Relaxed structures from a DFT study of these cases:
- C on O's site with added H near the interface of amorphous HfO2 on amorphous InGa3Zn2O8
- C on O's site near the interface of amorphous HfO2 on amorphous InGa3Zn2O8

They can include metastable forms and reference structures, such as a clean host or a free molecule. Learned potentials proposed many of the starting structures, and made any amorphous part.

A periodic cell (CGa30Hf40In10O159Zn20, charge +3, net moment 1 μB), relaxed in r2SCAN:
260
Lattice="11 0 0 0 11 0 0 0 25.96" pbc="T T T"
Ga 0.912 4.87 0.213
O 0.645 1.377 0.401
Ga 1.896 9.332 0.534
O 4.437 10.921 0.631
O 4.602 5.701 0.738
O 0.649 8.008 0.785
Zn 4.917 1.819 0.945
O 3.532 8.43 0.89
In 9.696 2.441 0.985
O 10.337 5.819 0.957
O 7.762 9.934 1.339
O 1.916 5.591 1.647
O 7.272 5.843 1.714
Zn 7.362 0.82 1.766
Zn 7.199 7.944 1.773
In 9.856 9.826 1.822
O 1.089 10.355 1.885
O 3.253 1.951 2.023
Ga 1.465 1.316 2.102
Zn 5.816 4.537 2.055
Ga 4.622 9.751 2.082
O 6.307 2.6 2.159
Zn 2.777 3.829 2.232
Ga 0.568 6.817 2.284
O 9.174 7.781 2.299
O 9.42 0.879 2.426
In 3.558 6.793 2.421
O 0.884 3.16 2.473
O 8.991 3.69 2.502
Ga 9.005 5.564 2.511
O 5.382 8.087 2.793
O 5.852 0.052 2.987
O 1.774 7.87 3.21
O 4.205 4.745 3.254
O 3.419 10.177 3.42
Zn 4.144 1.031 3.603
Zn 7.668 2.88 3.629
O 10.682 5.806 3.565
Ga 1.567 9.712 3.665
O 1.22 0.78 3.979
Ga 0.388 4.147 3.966
O 10.373 9.652 3.986
O 8.256 6.046 4.245
In 10.135 0.81 4.449
In 9.154 7.933 4.473
Ga 6.817 10.658 4.481
O 3.767 6.888 4.653
Ga 5.611 7.868 4.651
O 7.226 8.91 4.691
O 8.071 1.021 4.893
O 10.333 2.993 4.973
Ga 3.632 5 5.012
O 3.708 2.141 5.056
O 1.81 4.67 5.118
O 6.808 3.565 5.179
O 1.753 9.424 5.525
Ga 7.358 5.242 5.586
O 6.08 6.516 5.775
Ga 2.892 8.053 5.778
In 1.99 1.321 5.873
O 5.897 0.304 5.956
Zn 5.167 2.833 6.05
O 4.655 8.745 6.224
O 10.898 0.275 6.478
O 9.798 7.854 6.47
Zn 0.127 9.235 6.56
Ga 7.469 1.261 6.692
O 4.234 4.488 6.676
Ga 10.413 3.391 6.755
Zn 1.597 5.264 7.016
Ga 4.736 10.411 7.039
O 1.079 2.671 7.189
O 2.13 7.196 7.203
O 3.08 0.176 7.294
O 8.066 5.351 7.336
O 10.708 5.075 7.386
Zn 5.839 7.404 7.411
O 9.042 2.37 7.518
O 6.273 2.328 7.602
Ga 9.526 6.491 7.655
O 8.28 10.833 7.7
Ga 9.948 0.67 7.984
O 0.516 9.499 8.548
In 7.555 3.772 8.625
Ga 4.207 4.445 8.563
O 7.307 7.858 8.659
Ga 2.13 10.419 8.676
O 5.631 10.381 8.679
O 4.684 6.753 8.784
Ga 7.363 9.676 8.834
Zn 1.724 2.459 8.908
O 2.479 5.141 8.865
Ga 2.946 7.208 8.87
O 3.758 2.672 9.084
O 3.273 9.098 9.236
Zn 5.441 1.524 9.278
O 5.816 4.578 9.435
O 10.017 7.061 9.417
O 10.175 0.974 9.77
Ga 0.386 8.22 9.876
O 1.901 0.695 9.95
O 7.182 2.268 10.082
In 6.315 6.528 10.142
O 1.819 7.088 10.373
Ga 4.469 9.837 10.443
Ga 8.525 1.151 10.541
O 8.064 10.35 10.493
O 1.149 3.262 10.569
O 8.149 5.052 10.566
Ga 1.791 5.095 10.68
O 4.636 0.61 10.839
Ga 9.525 6.181 11.006
O 5.883 8.723 11.039
Zn 0.469 0.069 11.096
In 3.207 2.192 11.14
O 3.34 4.333 11.478
O 0.514 9.122 11.505
Zn 7.351 3.568 11.722
O 0.102 5.375 11.653
Ga 7.154 9.695 11.925
O 5.534 6.348 12.041
O 8.755 2.11 12.121
In 10.675 3.145 12.063
O 3.537 9.193 12.15
C 9.181 7.531 12.509
Ga 1.899 8.293 12.473
Ga 4.628 4.882 12.604
O 0.124 1.052 12.708
O 8.279 8.414 12.738
Zn 5.094 8.016 12.836
O 2.855 1.378 12.96
O 5.947 3.616 12.962
O 2.201 6.516 13.037
O 6.216 10.804 13.003
Zn 3.844 10.752 13.297
O 9.925 7.222 13.498
Zn 9.411 1.008 13.583
O 1.134 3.527 13.648
O 9.621 4.367 13.623
Hf 0.483 5.399 13.86
Hf 1.429 1.531 14.356
O 4.38 5.204 14.446
O 1.922 8.528 14.39
Hf 6.559 0.818 14.664
O 5.016 8.015 14.757
Hf 3.259 6.903 14.899
O 8.404 10.953 14.86
Zn 8.638 6.689 15.005
O 2.887 10.891 15.033
O 4.97 2.016 15.088
O 7.568 2.593 15.108
Hf 5.877 3.909 15.105
O 10.245 2.111 15.162
O 0.344 10.916 15.346
O 7.392 5.246 15.467
O 1.763 5.627 15.452
Hf 9.204 3.851 15.616
O 10.253 5.729 15.631
O 5.512 10.521 15.713
O 2.357 2.265 15.994
O 8.007 8.037 16.104
Hf 1.558 9.505 16.124
Hf 9.659 0.536 16.32
Hf 4.002 0.874 16.516
Hf 6.172 8.761 16.523
O 2.801 7.783 16.719
O 0.016 8.062 16.728
O 0.029 3.817 17.051
O 5.566 3.957 17.098
Hf 0.712 6.18 17.107
O 5.463 7.029 17.394
O 8.476 4.218 17.538
O 2.671 10.507 17.597
O 5.762 1.119 17.692
Hf 1.808 3.099 17.703
O 7.679 9.899 17.718
O 10.387 10.275 17.708
Hf 6.873 5.544 17.826
Hf 9.213 8.487 17.798
O 9.379 1.693 17.937
O 2.264 5.035 18.061
O 3.485 2.041 18.244
O 5.224 9.413 18.275
Hf 3.768 7.965 18.546
O 8.238 6.868 18.623
O 0.927 1.602 18.721
Hf 9.931 3.579 18.836
O 10.724 5.704 18.844
Hf 5.377 2.829 18.872
O 1.69 7.553 19.052
Hf 6.465 10.898 19.27
Hf 10.176 0.397 19.391
Hf 2.74 0.433 19.523
O 6.12 4.782 19.476
O 10.16 8.354 19.606
O 7.014 2.064 19.805
O 3.891 6.416 19.767
Hf 1.801 5.658 19.995
O 4.702 0.87 20.118
O 0.861 3.818 20.076
O 3.261 9.407 20.097
O 8.42 10.738 20.147
O 8.793 4.52 20.165
O 0.885 10.676 20.248
Hf 9.474 6.462 20.431
O 9.854 2.122 20.533
O 4.299 3.403 20.51
Hf 0.982 8.702 20.634
O 6.207 9.739 21.033
O 2.399 1.652 21.2
Hf 7.707 3.202 21.338
Hf 4.808 5.265 21.27
O 0.431 6.702 21.298
O 8.088 7.646 21.31
Hf 0.605 2.386 21.555
O 2.687 5.51 21.79
Hf 4.428 9.009 21.903
Hf 8.158 9.59 21.857
O 6.706 4.839 22.03
O 10.332 9.457 21.958
Hf 4.287 1.984 22.061
O 5.365 7.147 22.064
O 2.358 8.349 22.174
O 9.193 5.631 22.398
O 6.306 2.1 22.503
O 4.199 10.926 22.532
Hf 7.317 6.627 22.948
O 8.763 2.82 23.014
O 4.314 3.954 22.952
O 0.566 3.557 23.116
Hf 1.697 6.694 23.14
O 0.467 0.977 23.229
O 7.356 8.634 23.549
O 8.74 10.758 23.503
Hf 10.729 10.163 23.765
Hf 9.679 4.429 23.943
O 0.376 8.189 23.966
O 4.357 8.897 24.021
O 3.244 1.721 24.072
Hf 7.179 2.149 24.412
O 3.19 6.323 24.424
O 0.374 5.792 24.543
O 5.893 5.915 24.487
O 6.127 0.28 24.624
Hf 3.976 10.839 24.568
Hf 1.333 2.187 24.679
O 8.618 6.381 24.689
Hf 4.221 4.451 24.839
O 1.962 10.306 24.948
O 8.154 3.813 25.217
Hf 7.561 9.962 25.178
O 5.523 2.977 25.404
Hf 4.744 7.433 25.355
Hf 10.244 7.369 25.417
O 10.766 3.498 25.512
O 9.674 9.405 25.518
O 2.408 3.809 25.578
Zn 7.279 5.412 25.828
O 8.243 1.166 25.872
O 6.395 8.351 25.952

A periodic cell (CGa30Hf40In10O159Zn20, charge +6), relaxed in r2SCAN:
260
Lattice="11 0 0 0 11 0 0 0 25.96" pbc="T T T"
O 6.411 8.346 0.03
Ga 0.94 4.892 0.214
O 0.643 1.32 0.357
Ga 1.921 9.314 0.546
O 4.428 10.846 0.632
O 4.699 5.68 0.72
Zn 4.998 1.739 0.929
O 3.504 8.351 0.925
In 9.765 2.428 1.013
O 10.388 5.837 0.975
O 0.542 8.113 1.005
O 7.86 9.872 1.374
O 1.962 5.641 1.633
Zn 7.454 0.759 1.747
O 7.322 5.743 1.849
Zn 7.193 7.911 1.784
In 9.943 9.782 1.808
O 1.204 10.36 1.936
O 3.289 1.873 1.966
Zn 2.789 3.763 2.012
Ga 1.499 1.274 2.057
O 6.454 2.506 2.099
Zn 5.896 4.391 2.066
Ga 4.611 9.707 2.087
O 9.486 0.854 2.441
O 0.905 3.094 2.397
In 3.703 6.633 2.397
Ga 0.69 6.811 2.394
O 9.071 7.626 2.443
Ga 9.129 5.58 2.507
O 9.158 3.693 2.617
O 5.38 8.053 2.786
O 5.857 0.045 2.911
O 4.226 4.524 3.127
O 1.86 7.841 3.446
O 3.502 10.159 3.507
Zn 4.158 1.049 3.563
Zn 7.767 2.809 3.603
O 10.786 5.728 3.58
Ga 1.648 9.789 3.74
Ga 0.342 3.989 3.916
O 10.372 9.615 3.949
O 1.273 0.765 4.019
Ga 6.764 10.697 4.431
In 10.156 0.707 4.472
In 9 8.049 4.489
O 3.834 6.576 4.573
Ga 5.507 7.876 4.644
O 7.123 8.95 4.696
O 8.619 5.887 4.79
O 8.072 0.981 4.908
Ga 3.663 4.603 4.916
O 3.735 2.263 4.971
O 10.431 2.795 5.033
O 6.635 3.52 4.959
O 1.831 4.345 5.072
Ga 2.633 7.738 5.376
Ga 7.115 5.118 5.569
O 1.77 9.347 5.578
O 6.16 6.603 5.746
In 2.006 1.498 5.844
O 5.808 0.314 5.894
Zn 5.239 2.652 6.068
O 4.48 8.612 6.104
O 9.771 7.801 6.418
O 10.872 0.171 6.507
Ga 9.461 6.023 6.55
Zn 0.135 9.104 6.507
Ga 7.543 1.1 6.729
O 4.338 4.366 6.68
Ga 4.581 10.298 6.814
Ga 10.456 3.068 6.851
Zn 1.589 4.966 6.937
O 2.007 6.932 6.904
O 3.015 0.19 7.19
O 10.656 4.856 7.202
O 7.946 5.157 7.264
O 1.152 2.559 7.393
Zn 5.536 7.309 7.372
O 9.041 2.149 7.604
O 6.342 2.212 7.604
O 8.256 10.594 7.621
Ga 9.968 0.268 8.09
O 5.42 10.327 8.489
Ga 1.981 10.368 8.482
In 7.608 3.678 8.597
Ga 4.211 4.486 8.581
Ga 2.666 7.078 8.612
O 7.028 7.824 8.588
O 0.268 9.506 8.594
O 2.376 4.904 8.776
O 4.434 6.577 8.774
Ga 7.143 9.618 8.756
Zn 5.287 1.354 9.033
O 3.011 8.955 9.136
Zn 1.79 2.442 9.21
O 3.86 2.695 9.339
O 5.872 4.579 9.471
O 2.066 0.571 9.848
O 10.223 0.763 9.832
O 1.223 6.882 9.768
O 7.272 2.333 10.14
In 6.29 6.595 10.099
Ga 0.178 8.326 10.088
O 7.725 10.532 10.303
O 0.538 3.41 10.448
Ga 4.125 9.689 10.398
Ga 1.439 5.067 10.496
Ga 8.597 1.152 10.552
O 8.067 5.14 10.705
O 4.819 0.459 10.779
O 9.452 7.908 10.833
O 5.769 8.862 10.988
Zn 0.781 0.085 11.124
Zn 6.731 3.813 11.35
In 3.817 2.455 11.472
O 2.977 4.468 11.47
Ga 6.351 10.588 11.458
O 0.794 9.15 11.602
Ga 9.376 5.573 11.862
O 0.226 5.827 11.874
O 5.475 6.395 11.974
C 9.116 8.224 12.054
In 10.578 2.76 12.213
O 3.553 9.28 12.203
O 8.757 1.575 12.312
O 8.982 9.358 12.513
O 5.341 3.562 12.601
Ga 4.209 5.231 12.597
Ga 2.016 8.377 12.713
O 0.252 0.825 12.777
O 8.828 7.165 12.809
Zn 5.295 8.12 12.809
O 2.93 1.318 12.885
O 2.59 6.597 13.082
O 6.011 10.948 13.163
Zn 9.542 0.069 13.33
O 9.63 4.339 13.264
Zn 3.976 10.758 13.469
O 1.216 3.417 13.572
Hf 0.836 5.293 13.792
Hf 1.537 1.454 14.365
O 4.453 5.305 14.473
O 1.916 8.489 14.55
O 5.143 8.127 14.705
Hf 6.667 0.856 14.787
Zn 8.561 6.811 14.781
O 8.462 10.915 14.984
O 5.023 2.051 15.103
O 10.349 2.241 15.118
O 7.59 2.659 15.058
Hf 5.862 3.953 15.066
O 7.479 5.221 15.081
Hf 3.449 7.045 15.079
O 2.919 10.905 15.094
O 10.339 5.773 15.229
O 0.395 10.905 15.278
Hf 9.185 3.937 15.486
O 1.92 5.68 15.454
O 5.547 10.563 15.795
O 2.396 2.3 15.992
O 8.062 7.971 16.141
Hf 9.783 0.699 16.241
Hf 1.497 9.535 16.302
Hf 4.048 0.914 16.559
Hf 6.263 8.835 16.597
O 0.038 8.011 16.743
O 2.922 7.983 16.797
O 0.06 3.971 16.989
O 5.675 4.047 17.025
Hf 0.627 6.065 16.994
O 5.484 7.076 17.337
O 8.543 4.38 17.377
O 10.505 10.338 17.63
O 5.821 1.188 17.704
Hf 1.851 3.153 17.693
O 2.675 10.612 17.657
Hf 9.276 8.53 17.818
O 7.727 9.894 17.783
O 9.387 1.773 17.905
Hf 6.911 5.649 17.857
O 2.234 5.121 18.02
O 3.532 2.134 18.259
O 5.29 9.465 18.338
Hf 3.803 8.067 18.632
O 0.913 1.702 18.669
O 8.254 6.952 18.674
Hf 9.961 3.652 18.804
O 10.742 5.805 18.828
Hf 5.441 2.898 18.87
O 1.752 7.696 19.133
Hf 10.197 0.467 19.347
Hf 6.518 10.957 19.323
O 6.126 4.871 19.437
Hf 2.791 0.507 19.57
O 10.183 8.445 19.631
O 7.06 2.142 19.82
O 3.914 6.445 19.752
O 0.855 3.898 20.05
Hf 1.806 5.763 19.965
O 4.757 0.93 20.128
O 8.781 4.578 20.084
O 3.323 9.519 20.157
O 8.478 10.807 20.186
O 0.895 10.776 20.254
Hf 9.501 6.511 20.444
O 9.885 2.195 20.505
O 4.39 3.441 20.523
Hf 0.996 8.795 20.695
O 6.265 9.797 21.07
O 2.443 1.749 21.202
Hf 4.812 5.314 21.278
O 0.444 6.764 21.315
Hf 7.771 3.255 21.368
O 8.144 7.685 21.357
Hf 0.631 2.45 21.545
O 2.699 5.543 21.762
Hf 4.48 9.062 21.937
Hf 8.213 9.633 21.89
O 6.725 4.878 22.006
O 10.393 9.466 22.031
Hf 4.348 2.038 22.082
O 5.398 7.186 22.078
O 2.405 8.382 22.191
O 9.2 5.597 22.391
O 6.365 2.142 22.528
O 4.244 10.98 22.554
O 8.818 2.83 23.044
O 4.337 3.994 22.96
Hf 7.34 6.646 22.96
O 0.604 3.588 23.133
Hf 1.743 6.719 23.14
O 0.514 1.004 23.223
O 8.782 10.777 23.543
O 7.371 8.662 23.57
Hf 10.793 10.195 23.821
Hf 9.709 4.445 23.967
O 4.385 8.928 24.043
O 3.276 1.764 24.104
O 0.481 8.217 24.061
Hf 7.24 2.155 24.439
O 3.225 6.312 24.432
O 5.943 5.928 24.5
O 0.416 5.811 24.556
Hf 3.994 10.87 24.581
O 6.162 0.299 24.685
Hf 1.354 2.205 24.673
O 8.663 6.417 24.715
Hf 4.271 4.441 24.859
O 1.985 10.303 24.971
O 8.184 3.842 25.248
Hf 7.599 9.957 25.192
Hf 4.766 7.441 25.341
O 5.566 2.972 25.427
Hf 10.296 7.367 25.443
O 10.809 3.511 25.534
O 9.71 9.394 25.533
O 2.461 3.809 25.681
O 8.32 1.159 25.885
Zn 7.31 5.445 25.887

A periodic cell (CGa30Hf40In10O159Zn20, charge +6), relaxed in r2SCAN:
260
Lattice="11 0 0 0 11 0 0 0 25.96" pbc="T T T"
O 6.457 8.337 0.045
Ga 0.972 4.884 0.278
O 0.78 1.323 0.414
Ga 2.002 9.346 0.642
O 4.747 5.681 0.681
O 4.511 10.845 0.698
Zn 5.084 1.742 0.924
O 10.454 5.838 1.028
O 3.579 8.357 0.998
In 9.908 2.357 1.083
O 0.604 8.154 1.08
O 7.959 9.861 1.362
O 2.022 5.685 1.706
O 7.42 5.771 1.725
Zn 7.566 0.748 1.796
Zn 7.303 7.905 1.782
In 10.018 9.711 1.949
O 3.412 1.905 2.022
Zn 2.896 3.794 2.026
Zn 6.037 4.399 2.001
Ga 1.638 1.284 2.111
O 1.326 10.374 2.076
Ga 4.745 9.715 2.161
O 6.489 2.492 2.262
O 1 3.108 2.43
In 3.821 6.62 2.391
O 9.649 0.769 2.513
Ga 9.149 5.534 2.549
Ga 0.761 6.862 2.486
O 9.209 7.712 2.465
O 9.236 3.636 2.633
O 5.49 8.026 2.808
O 6.069 10.973 2.964
O 4.388 4.58 3.085
Zn 4.511 1.161 3.545
O 1.881 7.954 3.614
O 3.698 10.253 3.621
Zn 7.863 2.814 3.721
O 10.859 5.757 3.653
Ga 0.392 4.016 3.933
Ga 1.88 9.9 3.882
O 1.427 0.829 4.113
O 8.384 5.838 4.317
O 10.389 9.586 4.259
Ga 6.96 10.63 4.522
In 10.324 0.728 4.573
O 3.882 6.553 4.577
In 9.036 7.818 4.566
Ga 5.633 7.753 4.651
O 7.21 8.864 4.811
O 8.255 0.932 4.947
O 4.096 2.48 4.864
Ga 3.855 4.6 4.901
O 10.538 2.823 5.094
O 1.993 4.2 5.053
O 7.158 3.358 5.432
Ga 2.71 7.747 5.425
In 2.252 1.971 5.684
Ga 7.502 5.132 5.726
O 5.924 0.431 5.836
O 6.213 6.413 5.755
O 1.875 9.417 5.807
O 4.564 8.613 6.019
Zn 5.455 2.712 6.2
Zn 10.995 9.107 6.242
O 9.742 7.705 6.505
Ga 4.608 10.366 6.595
O 0.103 0.257 6.734
Ga 7.703 1.305 6.731
O 4.421 4.325 6.724
Ga 10.52 3.154 6.924
O 2.042 6.883 6.89
O 3.185 0.495 6.982
Zn 1.69 4.926 6.954
O 1.296 2.739 7.346
O 10.766 4.926 7.257
Zn 5.754 7.372 7.297
O 8.107 5.269 7.506
O 8.302 10.683 7.582
O 9.117 2.25 7.686
Ga 9.649 6.309 7.67
Ga 1.824 10.426 7.776
O 6.448 2.159 7.88
Ga 10.011 0.099 8.222
O 5.337 10.394 8.308
O 0.193 9.46 8.412
Ga 2.83 7.14 8.537
Ga 4.41 4.573 8.602
O 4.579 6.644 8.642
O 7.038 7.991 8.603
Ga 7.054 9.792 8.61
O 2.876 9.067 8.691
Zn 4.928 1.262 8.795
In 7.657 3.664 8.786
O 2.572 5.038 8.768
Zn 1.97 2.356 9.091
O 3.919 2.816 9.358
O 10.077 6.873 9.406
O 1.989 0.387 9.526
O 6.055 4.76 9.576
Ga 0.408 8.186 9.671
O 10.073 0.487 10.009
In 6.056 6.932 10.141
O 1.802 7.029 10.114
Ga 3.468 9.97 10.218
O 7.356 10.65 10.248
O 0.86 3.4 10.33
Ga 1.716 5.083 10.456
O 8.455 2.89 10.6
O 4.538 0.582 10.679
Ga 8.493 1.012 10.763
O 5.018 8.947 10.934
Zn 0.839 0.327 11.105
O 8.079 7.43 11.209
Ga 9.903 6.788 11.29
Ga 5.937 10.545 11.386
In 3.821 2.466 11.533
O 10.972 8.364 11.526
O 3.09 4.471 11.616
In 10.473 3.224 11.841
O 0.047 5.462 11.819
O 2.373 9.755 11.792
O 5.527 6.524 12.071
Zn 7.374 3.25 12.363
C 8.079 7.866 12.448
O 7.598 1.106 12.45
O 10.815 1.153 12.545
O 5.473 3.477 12.649
Ga 4.489 5.158 12.574
Ga 1.554 8.286 12.574
O 2.518 1.401 12.767
Zn 5.324 8.283 12.911
O 7.308 8.731 12.881
O 2.348 6.642 13.02
O 9.031 7.315 13.147
O 5.317 10.633 13.098
O 9.003 3.837 13.206
Zn 3.379 10.694 13.292
Zn 9.264 0.759 13.563
O 0.893 3.426 13.643
Hf 0.841 5.318 13.792
Hf 6.413 0.743 14.43
Hf 1.201 1.472 14.385
O 4.353 5.301 14.424
O 1.766 8.536 14.44
O 5.043 8.099 14.784
Zn 8.527 6.61 14.878
O 8.166 10.825 14.873
O 4.822 1.977 15.01
O 7.326 2.547 14.957
Hf 3.3 7.1 14.96
O 10.015 1.966 15.15
Hf 5.673 3.876 15.12
O 10.251 5.527 15.105
O 2.679 10.911 15.077
O 7.305 5.119 15.198
O 0.128 10.787 15.192
Hf 9.006 3.733 15.374
O 1.873 5.678 15.45
O 5.484 10.562 15.755
O 2.186 2.244 15.97
O 7.922 7.645 16.309
Hf 1.393 9.542 16.264
Hf 9.454 0.317 16.36
Hf 3.986 0.854 16.511
Hf 6.248 8.815 16.519
O 10.924 7.836 16.67
O 2.853 8.012 16.719
O 10.989 3.825 16.99
Hf 0.509 5.885 16.962
O 5.515 4.006 17.052
O 5.42 7.09 17.35
O 8.464 4.234 17.356
O 7.988 9.95 17.451
O 10.626 10.183 17.629
O 2.681 10.547 17.64
O 5.756 1.141 17.73
Hf 1.79 3.062 17.737
Hf 6.889 5.655 17.748
Hf 9.296 8.367 17.825
O 9.369 1.584 17.92
O 2.154 5.057 17.971
O 3.503 2.084 18.226
O 5.439 9.427 18.312
Hf 3.809 8.046 18.558
O 0.924 1.577 18.723
O 8.227 6.853 18.744
Hf 9.86 3.505 18.756
O 10.709 5.761 18.817
Hf 5.416 2.885 18.86
O 1.761 7.674 19.131
Hf 6.473 10.987 19.348
Hf 10.24 0.335 19.375
O 6.129 4.867 19.372
Hf 2.797 0.45 19.564
O 10.177 8.388 19.639
O 3.89 6.406 19.672
O 7.062 2.134 19.813
Hf 1.801 5.726 19.923
O 0.855 3.828 19.999
O 8.816 4.482 20.105
O 3.422 9.485 20.119
O 8.45 10.709 20.114
O 4.766 0.919 20.153
O 0.951 10.683 20.286
O 9.909 2.064 20.494
O 4.384 3.425 20.516
Hf 9.489 6.429 20.456
Hf 0.988 8.712 20.705
O 6.263 9.811 21.099
O 2.453 1.707 21.207
Hf 4.824 5.318 21.215
O 0.446 6.698 21.314
Hf 7.758 3.232 21.39
O 8.17 7.668 21.364
Hf 0.643 2.42 21.525
O 2.715 5.522 21.721
Hf 4.493 9.054 21.937
Hf 8.207 9.614 21.894
O 6.726 4.874 21.969
O 5.405 7.18 22.033
O 10.385 9.448 22.026
Hf 4.35 2.033 22.099
O 2.427 8.346 22.171
O 9.189 5.551 22.391
O 6.372 2.128 22.56
O 4.25 10.977 22.588
Hf 7.355 6.634 22.949
O 8.865 2.795 23.025
O 4.358 3.993 22.954
O 0.636 3.565 23.122
Hf 1.782 6.679 23.139
O 0.554 0.978 23.268
O 7.369 8.652 23.567
O 8.798 10.772 23.552
Hf 10.811 10.164 23.819
Hf 9.767 4.426 23.959
O 3.333 1.775 24.147
O 0.538 8.197 24.061
O 4.418 8.923 24.058
O 3.272 6.304 24.42
Hf 7.313 2.142 24.452
O 5.973 5.946 24.465
O 0.469 5.787 24.585
Hf 4.056 10.86 24.62
O 6.225 0.295 24.739
Hf 1.403 2.199 24.688
O 8.744 6.471 24.692
Hf 4.31 4.435 24.855
O 2.073 10.291 25.047
O 8.198 3.88 25.159
Hf 7.66 9.924 25.209
Hf 4.807 7.441 25.353
O 5.639 2.989 25.471
Hf 10.37 7.363 25.477
O 9.767 9.373 25.52
O 10.845 3.491 25.558
O 2.504 3.829 25.722
Zn 7.377 5.494 25.806
O 8.389 1.215 25.951
